Simulation summary

Calculations on the fragmentation of gaseous AsOCl2⁺ to AsCl2⁺ and a neutral O atom with ωB97M-V//ωB97X-D3(BJ) (remark: not checked against measurements) yield a 0 K dissociation energy of 2.18 eV.

With ωB97M-V//ωB97X-D3(BJ), we obtain for the fragmentation of gaseous ZrClBr3⁺ to ZrClBr2⁺ and a neutral Br atom (remark: not checked against measurements) a 0 K dissociation energy of 1.45 eV.

With ωB97M-V//ωB97X-D3(BJ), we obtain for the neutral loss of CFBrI from rearranged gaseous CHFBrI⁺ yielding H⁺ (remark: not checked against measurements) a 0 K dissociation energy of 7.84 eV.

With ωB97M-V//ωB97X-D3(BJ), we obtain for the dissociation of SiHCl2Br⁻ into SiCl2Br⁻ and H in the gas phase (remark: not checked against measurements) a 0 K dissociation energy of 1.41 eV.

With ωB97M-V//ωB97X-D3(BJ), we obtain for the gas-phase dissociation ReO2(OH)⁻ → ReO2⁻ + OH (remark: not checked against measurements) a 0 K dissociation energy of 4.52 eV.

Calculations on the gas-phase dissociation La(OH)⁻ → La + OH⁻ with ωB97M-V//ωB97X-D3(BJ) (remark: not checked against measurements; an atom's spin-orbit lowering may be too small) yield a 0 K dissociation energy of 4.03 eV.

Calculations on loss of neutral CO from RuF(CO)3⁻ to form RuF(CO)2⁻ in the gas phase with ωB97M-V//ωB97X-D3(BJ) (remark: not checked against measurements; unsure, as CCSD(T) disagrees) yield a 0 K dissociation energy of 1.08 eV.

Calculations on the gas-phase dissociation MgMeCl⁺ → MgCl + CH3⁺ with ωB97M-V//ωB97X-D3(BJ) (remark: not checked against measurements) yield a 0 K dissociation energy of 3.27 eV.

Calculations on the gas-phase dissociation NiCpH⁻ → NiH + Cp⁻ with ωB97M-V//ωB97X-D3(BJ) (remark: not checked against measurements; unsure, as CCSD(T) disagrees; the double hybrid and the other functionals disagree) yield a 0 K dissociation energy of 2.21 eV.

With ωB97M-V//ωB97X-D3(BJ), we obtain for the gas-phase dissociation ZrCl2(NEtMe)⁺ (rearranged) → ZrCl(NEtMe) + Cl⁺ (remark: not checked against measurements; a ground state's spin is unsure) a 0 K dissociation energy of 11.85 eV.

With ωB97M-V//ωB97X-D3(BJ), we obtain for the gas-phase dissociation InBr2⁻ → InBr + Br⁻ (remark: not checked against measurements) a 0 K dissociation energy of 1.46 eV.

Calculations on the gas-phase dissociation SiMe2(OtBu)⁻ → SiMe2 + OtBu⁻ with ωB97M-V//ωB97X-D3(BJ) (remark: not checked against measurements) yield a 0 K dissociation energy of 2.94 eV.

Calculations on the gas-phase dissociation TaF4(OiPr)⁻ → TaF3(OiPr) + F⁻ with ωB97M-V//ωB97X-D3(BJ) (remark: not checked against measurements) yield a 0 K dissociation energy of 3.53 eV.

Calculations on anion fragmentation (CF3SF5⁻ → SF5 + CF3⁻, gas phase) (parent molecule: trifluoromethylsulfur pentafluoride) with ωB97M-V//ωB97X-D3(BJ) (remark: not checked against measurements) yield a 0 K dissociation energy of 2.44 eV.

Calculations on the unimolecular decomposition NiCl⁻ → Ni⁻ + Cl in vacuum with ωB97M-V//ωB97X-D3(BJ) (remark: not checked against measurements; the double hybrid and the other functionals disagree; a ground state's spin is unsure) yield a 0 K dissociation energy of 4.28 eV.

Calculations on the gas-phase dissociation Fe(CO)3⁻ → Fe(CO)2⁻ + CO with ωB97M-V//ωB97X-D3(BJ) (remark: not checked against measurements; unsure, as CCSD(T) disagrees; a ground state's spin is unsure; spin-contaminated) yield a 0 K dissociation energy of 1.62 eV.